DFT results

Compound, System, Method, Remark, Out-of-plane electric field in the film (negative if it opposes the polarization) [MV/cm]
(001)-oriented polar orthorhombic Hf0.5Zr0.5O2 (space group Pca2_1) between short-circuited oxygen-terminated RuO2(100) electrodes, "8 cation planes thick, ordered alloy, rutile RuO2 strained to fit the film, abrupt single-domain model, polarization counted from cubic fluorite, with 1/2 O added and 1/2 H added for each outermost cation at its top interface, polarized toward the top interface", RPBE on r²SCAN+rVV10 geometries, not checked against measurements; sensitive to spin, 0.9
short-circuited Mo(110)/wurtzite Al0.67Sc0.33N(0001)/Mo(110) capacitor, "8 cation planes thick, ordered alloy with zigzag chains of the rarer cation, bcc Mo strained to fit the film, abrupt single-domain model, with W in place of the metal of the electrode's first plane at its top interface, polarized toward the top interface", TASK on r²SCAN+rVV10 geometries, not checked against measurements, 2.6
Al(001) top electrode / P4mm BaTiO3(001) / SrO-terminated SrRuO3(001) bottom electrode stack under short-circuit conditions, "17 cation planes thick, ending in TiO2, cubic perovskite SrRuO3 and fcc Al strained to fit the film, abrupt single-domain model, polarized away from the top interface, reached by spontaneous reversal from the opposite polarity", r²SCAN+rVV10, "not checked against measurements; an electrode reconstructed; carriers spilled into the film in r2SCAN+rVV10, so barriers and fields reflect a pinned band edge, not the interface", 1.3
zero-bias junction of w-ZnO(0001) with Zr-terminated ZrN(111) on both sides, "8 cation planes thick, rock-salt ZrN strained to fit the film, single domain", LDA on r²SCAN+rVV10 geometries, "not checked against measurements; an interface reacted; sensitive to the k-mesh; a band edge is near the Fermi level in r2SCAN+rVV10, so carriers may spill into the film", -0.1
a shorted capacitor of polar (Pca21) Hf0.5Zr0.5O2 (001) between Ta-ended TaN(111) electrodes, "8 cation planes thick, ordered alloy, rock-salt TaN strained to fit the film, abrupt single-domain model, polarization counted from cubic fluorite, with 1 O removed for each outermost cation at its top interface, polarized toward the top interface", RPBE on r²SCAN+rVV10 geometries, not checked against measurements; an electrode reconstructed, -2.1
(111)-oriented polar orthorhombic HfO2 (space group Pca2_1) between short-circuited (0001)-oriented ruthenium electrodes, "6 cation planes thick, hcp Ru strained to fit the film, abrupt single-domain model, polarization counted from cubic fluorite, with 1/2 O removed and 1/2 N added for each outermost cation at its top interface, polarized toward the top interface", r²SCAN+rVV10, not checked against measurements, -0.8
(001)-oriented polar orthorhombic Hf0.5Zr0.5O2 (space group Pca2_1) between short-circuited oxygen-terminated IrO2(100) electrodes, "8 cation planes thick, ordered alloy, rutile IrO2 strained to fit the film, abrupt single-domain model, polarization counted from cubic fluorite, with 1 O added for each outermost cation at its top interface, polarized away from the top interface", LDA on r²SCAN+rVV10 geometries, not checked against measurements; the film became distorted at an interface, -10.6
wurtzite Al0.67Sc0.33N(0001) capacitor with Ru(0001) electrodes under short-circuit boundary conditions, "8 cation planes thick, ordered alloy with zigzag chains of the rarer cation, hcp Ru strained to fit the film, abrupt single-domain model, with 2/3 N added for each outermost cation at its top interface, polarized toward the top interface", RPBE on r²SCAN+rVV10 geometries, not checked against measurements, 3.7
zero-bias junction of w-Zn0.67Mg0.33O(0001) with Si-terminated NiSi2(111) on both sides, "8 cation planes thick, ordered alloy with zigzag chains of the rarer cation, fluorite-type NiSi2 strained to fit the film, abrupt single-domain model", PBEsol on r²SCAN+rVV10 geometries, "not checked against measurements; carriers spilled into the film in r2SCAN+rVV10, so barriers and fields reflect a pinned band edge, not the interface", -0.1
(001)-oriented polar orthorhombic HfO2 (space group Pca2_1) between short-circuited titanium-terminated TiN(111) electrodes, "8 cation planes thick, rock-salt TiN strained to fit the film, abrupt single-domain model, polarization counted from cubic fluorite, with 1/2 O removed for each outermost cation at its top interface, polarized toward the top interface", r²SCAN+rVV10, not checked against measurements, -3.8
polar orthorhombic Hf0.5Zr0.5O2(111) thin film (space group Pca2_1) with iridium (111) top and bottom electrodes shorted together, "6 cation planes thick, ordered alloy, fcc Ir strained to fit the film, abrupt single-domain model, polarization counted from cubic fluorite, with 1/2 O added and 1/2 H added for each outermost cation at its top interface, polarized toward the top interface", r²SCAN+rVV10, not checked against measurements, 4.7
short-circuited Al(001)/PbZr0.5Ti0.5O3(001)/Al(001) capacitor with a tetragonal P4mm film, "16 cation planes thick, ending in (Zr,Ti)O2 below and PbO above, ordered alloy, fcc Al strained to fit the film, abrupt single-domain model, polarized toward the top interface", LDA on r²SCAN+rVV10 geometries, "not checked against measurements; an electrode reconstructed; carriers spilled into the film in r2SCAN+rVV10, so barriers and fields reflect a pinned band edge, not the interface", 2.5
(001)-oriented polar orthorhombic ZrO2 (space group Pca2_1) between short-circuited (110)-oriented molybdenum electrodes, "8 cation planes thick, bcc Mo strained to fit the film, abrupt single-domain model, polarization counted from cubic fluorite, with 1 O added for each outermost cation at its top interface, polarized toward the top interface", r²SCAN+rVV10, not checked against measurements, 0.1
short-circuited W(110)/wurtzite Ga0.67Sc0.33N(0001)/W(110) capacitor, "8 cation planes thick, ordered alloy with zigzag chains of the rarer cation, bcc W strained to fit the film, single domain", r²SCAN+rVV10, not checked against measurements; an interface reacted, 3.7
(001)-oriented polar orthorhombic Hf0.5Zr0.5O2 (space group Pca2_1) between short-circuited titanium-terminated TiN(111) electrodes, "8 cation planes thick, ordered alloy, rock-salt TiN strained to fit the film, abrupt single-domain model, polarization counted from cubic fluorite, with Y in place of all the outermost cations and 1/2 O removed for each outermost cation at its top interface, polarized away from the top interface", r²SCAN+rVV10, not checked against measurements; the film became distorted at an interface, -8.3
(001)-oriented polar orthorhombic Hf0.5Zr0.5O2 (space group Pca2_1) between short-circuited tantalum-terminated TaC(111) electrodes, "8 cation planes thick, ordered alloy, rock-salt TaC strained to fit the film, abrupt single-domain model, polarization counted from cubic fluorite", PBEsol on r²SCAN+rVV10 geometries, not checked against measurements, 4.0
(001)-oriented polar orthorhombic Hf0.5Zr0.5O2 (space group Pca2_1) between short-circuited (110)-oriented tungsten electrodes, "8 cation planes thick, ordered alloy, bcc W strained to fit the film, abrupt single-domain model, polarization counted from cubic fluorite, with Ti in place of the metal of the electrode's first plane at its top interface, polarized toward the top interface", LDA on r²SCAN+rVV10 geometries, "not checked against measurements; a band edge is near the Fermi level in r2SCAN+rVV10, so carriers may spill into the film", -4.9
(001)-oriented polar orthorhombic Hf0.5Zr0.5O2 (space group Pca2_1) between short-circuited (110)-oriented molybdenum electrodes, "8 cation planes thick, ordered alloy, bcc Mo strained to fit the film, abrupt single-domain model, polarization counted from cubic fluorite, with Mo in place of all the outermost cations and 1 O added for each outermost cation at its top interface, polarized away from the top interface", TASK on r²SCAN+rVV10 geometries, not checked against measurements; sensitive to spin; the film became distorted at an interface, -8.2
(001)-oriented polar orthorhombic ZrO2 (space group Pca2_1) between short-circuited (110)-oriented tungsten electrodes, "8 cation planes thick, bcc W strained to fit the film, abrupt single-domain model, polarization counted from cubic fluorite, with 1/2 O added and 1/2 H added for each outermost cation at its top interface, polarized toward the top interface", r²SCAN+rVV10, not checked against measurements, -1.3
short-circuited Pt(001)/BaTiO3(001)/Pt(001) capacitor with a tetragonal P4mm film, "17 cation planes thick, ending in TiO2, fcc Pt strained to fit the film, abrupt single-domain model, with Sn in place of all the outermost cations at its top interface, polarized toward the top interface, reached by spontaneous reversal from the opposite polarity", RPBE on r²SCAN+rVV10 geometries, not checked against measurements, 2.9
(001)-oriented polar orthorhombic HfO2 (space group Pca2_1) between short-circuited (110)-oriented molybdenum electrodes, "8 cation planes thick, bcc Mo strained to fit the film, abrupt single-domain model, polarization counted from cubic fluorite, with 1/2 N added for each outermost cation at its top interface, polarized toward the top interface", PBEsol on r²SCAN+rVV10 geometries, not checked against measurements, -0.1
wurtzite ZnO(0001) capacitor with Co(0001) electrodes under short-circuit boundary conditions, "8 cation planes thick, hcp Co strained to fit the film, abrupt single-domain model", PBEsol on r²SCAN+rVV10 geometries, "not checked against measurements; an electrode reconstructed; carriers spilled into the film in r2SCAN+rVV10, so barriers and fields reflect a pinned band edge, not the interface", 3.9
zero-bias junction of w-Ga0.67Sc0.33N(0001) with N-terminated ZrN(111) on both sides, "8 cation planes thick, ordered alloy with zigzag chains of the rarer cation, rock-salt ZrN strained to fit the film, abrupt single-domain model", PBEsol on r²SCAN+rVV10 geometries, not checked against measurements; an electrode reconstructed, -7.8
(0001)-oriented wurtzite AlN between short-circuited (110)-oriented TaC electrodes, "8 cation planes thick, rock-salt TaC strained to fit the film, abrupt single-domain model", TASK on r²SCAN+rVV10 geometries, not checked against measurements; an electrode reconstructed, -0.5